DFT results

Within r2SCAN meta-GGA, brittle cleavage parallel to the (310) crystallographic plane of NiAl (nickel monoaluminide) in Pm-3m, cubic (cleavage across an interplanar gap of 0.90 Å, exposing Ni and Al atoms on each side) (remark: r2SCAN probably overstates the clean faces' magnetism) is found to have a largest atomic magnetic moment (rigidly separated, far apart) of 0.30 μB.

Within r2SCAN meta-GGA, an O atom (bonded to 2 Ga and 1 Zn; to 1 In, 1 Ga and 1 Zn without the defect; 1.57 Å from the defect) at an O vacancy (charge +2; the missing O was bonded to 1 In, 2 Ga and 1 Zn; nearest metals Ga at 2.1 Å, Ga at 2.2 Å, In at 2.7 Å, Ga at 3.0 Å and Zn at 3.1 Å) in amorphous In-Ga-Zn oxide (In:Ga:Zn = 2:1:1) (remark: not checked against measurements; a learned potential made the glass; includes a lasting rearrangement of the glass; without the cell's charged background, about 0.2 eV higher per unit of positive charge; with the core hole its sign may differ) is found to have an initial-state O 1s binding-energy shift (relative to its element's mean in the defect-free film) of 0.15 eV and an initial-state O 1s binding-energy shift (relative to the same atom without the defect) of 0.01 eV.

Within RPBE//rev-vdW-DF2, an adlayer of atomic Cl on N-terminated ε-TaN(10-11) (1.12 nm² cell) (remark: not checked against measurements; the surface itself rearranges; lies above a mixture of thinner and denser layers in rev-vdW-DF2) is found to have a mean formation energy per adsorbate (11.6 per nm², against Cl2(g)) of -1.34 eV.

Ru5Si3 in Pbam, orthorhombic (DFT-r2SCAN optimised structure, c0 < a0 < b0) was studied in HSE06 hybrid DFT, where its ballistic conductance per area (across the (001) plane) equals 0.560 ×10¹⁵ S/m², its ballistic conductance per area (across the (100) plane) equals 0.352 ×10¹⁵ S/m², its ballistic conductance per area (across the (010) plane) equals 0.292 ×10¹⁵ S/m², its ballistic conductance per area (across the (110) plane) equals 0.333 ×10¹⁵ S/m², its ballistic conductance per area (across the (101) plane) equals 0.508 ×10¹⁵ S/m² and its ballistic conductance per area (across the (011) plane) equals 0.534 ×10¹⁵ S/m².

A Zn atom (neighbours O at 1.90, 1.92 and 2.11 Å; nearest metal Zn at 2.74 Å; 1.64 Å from the defect) with the most spin in its sphere at an O vacancy (charge +1; the missing O was bonded to 1 Ga and 3 Zn; nearest metals Zn at 1.6 Å, Zn at 1.9 Å, Zn at 2.2 Å, Ga at 3.2 Å and Zn at 3.2 Å) in amorphous Ga-Zn oxide (Ga:Zn = 1:2) was studied in HSE06 on r²SCAN geometries (remark: not checked against measurements; a learned potential made the glass; the isotropic part lacks core polarization; this form is never the stable one in HSE06), where its isotropic ⁶⁷Zn hyperfine coupling equals 254 MHz, its principal ⁶⁷Zn hyperfine value (smallest in size) equals 241 MHz, its principal ⁶⁷Zn hyperfine value (middle in size) equals 246 MHz and its principal ⁶⁷Zn hyperfine value (largest in size) equals 273 MHz.

Within RPBE//r²SCAN+rVV10, the reaction Si3H8(g) + H* → SiH3* + Si2H6(g) (exchange with a surface group; the molecule's Si atom gives one of its own H atoms to the leaving group, and takes the surface's) at a surface Si atom on H-covered Si(001)-2×1, with one C atom just under the site (2.36 nm² cell) (remark: not checked against measurements; a lower path may exist; the saddle covers only part of the step) is found to have an activation barrier (from the adsorbed state) of 1.44 eV, a transition-state energy (relative to the separated reactants) of 1.89 eV, a reverse barrier (from the adsorbed products) of 1.62 eV and an overall barrier (largest rise from any state to a later one, desorption included) of 1.89 eV.

Within PBEsol ΔSCF on r²SCAN+rVV10 geometries, a C atom (in C8H21N2Si; bonded to 3 H and C; one of 6 alike) of reacted SiH2(NHtBu)2 (split into C8H21N2Si (on Si and Ti) and H (on Si)) on bare C54-TiSi2(001) (coverage 0.64 per nm²) (remark: not checked against measurements; the thin slab distorts; the surface is metastable, as it has a lower form; other products may be lower; the hole is probably overscreened in this small cell) is found to have a core-level C 1s binding-energy shift (relative to C bonded to 3 H and C in gaseous SiH2(NHtBu)2, after adding the adsorbate-free surface's work function) of -1.14 eV.

The reaction pyrrole → NC4H4* + H* (by N-H scission) on amorphous HfO2 with 6.7 OH per 100 Å² of surface (A = 1.19 nm² per cell) was studied in optB88-vdW//r²SCAN+rVV10 (remark: r2SCAN+rVV10 missed its lab check on barriers; a higher saddle may lie on the way; an approximate top, which may be no true saddle; one patch of a glass that a learned potential made), where its activation barrier (from the adsorbed state) equals 0.59 eV and its transition-state energy (relative to the separated reactants) equals -0.30 eV.